Simulation summary

formula  space group  case  functional  remark  energy relative to the ordered Fm-3m structure [meV per atom]
Ba2MgMoO6  P4/mmm  P4/mmm ordering, 33% unlike pairs  TPSS  doubtful: it includes the strain energy of another functional's geometry  168.4
MgSnF6  P4/mmm  P4/mmm ordering, 33% unlike pairs  HSEsol  doubtful: it includes the strain energy of another functional's geometry  282.7
MgNi2Ga  P4/mmm  -  RPA@r2SCAN  -  16.06
Cs2PbHgCl6  P4/mmm  P4/mmm ordering, 33% unlike pairs  PBEsol+D3  doubtful: it includes the strain energy of another functional's geometry  14.09
MnFe2Si  P4/mmm  -  optPBE-vdW  doubtful: it includes the strain energy of another functional's geometry  209.5
AgSbH6  P4/mmm  P4/mmm ordering, 33% unlike pairs  DFT-HSE06  doubtful: it includes the strain energy of another functional's geometry  94.00
VRu2Ga  P42/mmc  -  TPSS  doubtful: it includes the strain energy of another functional's geometry  58.39
ordered Mg0.5Zn0.5Pd  Pm-3m  -  DFT-r2SCAN  -  3.685